1. pristine W(110) compared with an amorphous Si$_3$N$_4$ surface carrying 4.3 NH$_2$ and 4.3 NH groups per nm², initial uptake of bis(ethylbenzene)molybdenum after the inhibitor acetic acid (100 Pa; a layer with a one-molecule gap in each cell wherever it stays), under 10 Pa of precursor: transition-state theory on r2SCAN+rVV10 (no better than guessing on published processes) (remark: this method missed its lab check on sticking probabilities; first steps on ideal surfaces, not a film's selectivity; one patch of a glass that a learned potential made; the slab has a lower form; this approach missed its lab check on selectivity; uptake on Si3N4 is rough; uptake on W(110) is rough) log10[uptake rate on W(110) / uptake rate on Si$_3$N$_4$] at 150 °C -0.9, log10[uptake rate on W(110) / uptake rate on Si$_3$N$_4$] at 250 °C -0.7, log10[uptake rate on W(110) / uptake rate on Si$_3$N$_4$] at 350 °C -0.6